Computed values

crystal	case	theory	remark	result
single gas-phase pair of neutral Ir and Au atoms	lowest-lying state found, classical elastic scattering, repulsive part of the interaction, vs. relative kinetic energy	scalar-relativistic ωB97M-V	not checked against measurements	transport cross section at 100 eV 5.64 Å²; transport cross section at 300 eV 3.78 Å²; transport cross section at 1000 eV 2.28 Å²; transport cross section at 3000 eV 1.34 Å²
single gas-phase pair of neutral Sc and Tl atoms	lowest-lying state found, classical elastic scattering, repulsive part of the interaction, vs. relative kinetic energy	scalar-relativistic Hartree-Fock	not checked against measurements	transport cross section at 100 eV 4.95 Å²; transport cross section at 300 eV 2.98 Å²; transport cross section at 1000 eV 1.61 Å²; transport cross section at 3000 eV 0.849 Å²
single gas-phase pair of neutral K and Pb atoms	lowest-lying state found, classical elastic scattering, repulsive part of the interaction, vs. relative kinetic energy	scalar-relativistic MP2	not checked against measurements	transport cross section at 100 eV 5.04 Å²; transport cross section at 300 eV 3.01 Å²; transport cross section at 1000 eV 1.60 Å²
an isolated pair of neutral C and Si atoms	lowest electronic state found, classical scattering by the repulsive part of the potential, by centre-of-mass energy	scalar-relativistic Hartree-Fock	not checked against measurements	transport cross section at 100 eV 1.85 Å²; transport cross section at 300 eV 0.907 Å²; transport cross section at 1000 eV 0.376 Å²; transport cross section at 3000 eV 0.136 Å²
single gas-phase pair of neutral Ba and La atoms	lowest-lying state found, classical elastic scattering, repulsive part of the interaction, vs. relative kinetic energy	scalar-relativistic r²SCAN	not checked against measurements	transport cross section at 100 eV 6.69 Å²; transport cross section at 300 eV 4.07 Å²; transport cross section at 1000 eV 2.17 Å²; transport cross section at 3000 eV 1.15 Å²
single gas-phase pair of neutral Co and Pt atoms	lowest-lying state found, classical elastic scattering, repulsive part of the interaction, vs. relative kinetic energy	scalar-relativistic CCSD(T)	not checked against measurements; less sure, as one determinant describes the pair poorly	transport cross section at 100 eV 4.20 Å²
single gas-phase pair of neutral Al and Ir atoms	lowest-lying state found, classical elastic scattering, repulsive part of the interaction, vs. relative kinetic energy	scalar-relativistic r²SCAN	not checked against measurements	transport cross section at 100 eV 3.83 Å²; transport cross section at 300 eV 2.38 Å²; transport cross section at 1000 eV 1.24 Å²; transport cross section at 3000 eV 0.629 Å²
an isolated pair of neutral O and Ca atoms	lowest electronic state found, classical scattering by the repulsive part of the potential, by centre-of-mass energy	scalar-relativistic CCSD(T)	not checked against measurements; less sure, as one determinant describes the pair poorly	transport cross section at 100 eV 2.07 Å²; transport cross section at 300 eV 1.22 Å²; transport cross section at 1000 eV 0.560 Å²; transport cross section at 3000 eV 0.223 Å²